compound	case	theory	remark	bond length Mo-H [Å]	shortest bond length Mo-Mo [Å]	longest bond length Mo-Mo [Å]	bond length Mo-Al (to the adsorbate) [Å]
clean Mo(110) surface	surface Mo atom (bonded to H and 10 Mo, and to Al of the adsorbate; 0.1 Å above the adsorbate-free surface's top heavy atom; one of 3 alike) beside reacted AlH3(NMe3) (split into C3H11AlN (on Mo) and H (on Mo)), 0.89 nm⁻² coverage	r²SCAN+rVV10	other products may be lower	1.86	2.70	3.22	2.55